compound, space group, method, Debye temperature derived from elastic moduli [K]
Ga5Zr3, "Pmmm, No. 47", PBEsol, 377.9